## orthorhombic Ga2Ti in Cmmm, uniaxial strain ∥ [010]: -1.2%
PBEsol+DMFT results
calculated E_gap: 0.0 eV

## AuCuGaAl in F-43m
PBEsol results
formation energy per atom: -0.1 eV per atom

## MnIn2S2Se2 in C2, spins parallel
LDA results
V/N: 24 Å^3/atom

## monoclinic Ag2HgSe3SnTe in Cm
PBEsol results
VRH shear modulus G: 13.15 GPa
VRH Young's modulus: 36.18 GPa
Poisson's ratio from the Hill-averaged bulk and shear moduli: 0.376
longitudinal sound velocity vl (polycrystalline): 3.188 km/s
polycrystalline transverse sound velocity: 1.421 km/s
Debye temperature derived from elastic moduli: 155.9 K

## tetragonal Cu2FeGa in P4/mmm, same cell size and shape as FeNi2Ga
r2SCAN results
magnetization M: 0.6 μB per atom

## orthorhombic F5HHfK2 in Amm2, under 4 GPa pressure
HSE06+BSE results
exciton binding energy (lowest direct state): 1.913 eV
lowest bright exciton energy: 5.024 eV
strong optical absorption onset E_onset at 10 μm⁻¹: 4.838 eV
589 nm reflectivity: 6.834 %
real part of the complex refractive index at 589 nm: 1.708

## LaZnAg3Si2 in Amm2
r2SCAN results
remark: doubtful: the k-mesh, or the interpolation on it, may be too coarse
density of states within about 0.2 eV of the Fermi energy: 0.299 states/eV per atom

## tetragonal Co4GeMn2Si in P4/mmm
PBEsol results
unit-cell parameter a: 3.960 angstrom
c: 5.621 angstrom
D_calc: 8.408 g/cm3
mean distance to the closest neighbouring atom: 2.418 angstrom